Crystal & Space group & System & Method & Remark & Computed band gap [eV] \\
\hline
orthorhombic ordered Y2Se1.5S1.5 & Pmc2_1 & on the lattice of La4Se3S3 & DFT-HSE06 & doubtful: a control may not isolate what it is meant to, or may not be quite as described & 1.9 \\